## single Cs atom on Se-deficient freestanding monolayer 1T-HfSe2, one Se atom removed from the top surface
HSE06+rVV10 on r2SCAN+rVV10 geometries results
remark: not checked against measurements; may not be converged
barrier to pass through the sheet from where it lands (from above): 5.56 eV
barrier to pass through the sheet from where it lands (from below): 5.52 eV

## lone bismuth adatom on suspended monolayer 1H-MoSe2 with one oxygen dopant replacing an Se atom of the upper face
HSE06+rVV10 on r2SCAN+rVV10 geometries results
remark: not checked against measurements; assumes that the spin changes freely
barrier to pass through the sheet from where it lands (from above): 4.66 eV
barrier to pass through the sheet from where it lands (from below): 4.47 eV